{"formula": "Ta4GaGeC2", "sg": "P-6m2", "case": "(11-20) slab, 6.3 Å thick layer", "xc": "DFT-r2SCAN", "computed band gap [eV]": 0.00}
{"formula": "Be2H3BO5", "sg": "P1", "case": "2D sheet, 2-layer-thick film", "xc": "HSE12s", "computed band gap [eV]": 0.00}
{"formula": "Ni5Ge", "sg": "Cmmm", "case": "(010) slab, 10.4 Å thick layer", "xc": "DFT-r2SCAN", "computed band gap [eV]": 0.00}
{"formula": "AlIn2Ga3As2Sb4", "sg": "C222", "xc": "MVS", "computed band gap [eV]": 0.00}